Computed values

* α-quartz SiO2(0001) with a geminal silanol density of 9.7 nm⁻², Al atom (in C6H20AlN3; bonded to 3 N, and to O of the surface) of reacted Al(NMe2)3 (turned into C6H20AlN3 (with H2 from the slab, on O)), coverage 0.70 per nm²: r2SCAN+rVV10 (remark: other products may be lower) min. Al-N bond distance 1.78 Å, max. Al-N bond distance 1.99 Å, Al–O bond length to the surface 1.71 Å, perpendicular height above the outermost heavy atom of the adsorbate-free substrate 1.7 Å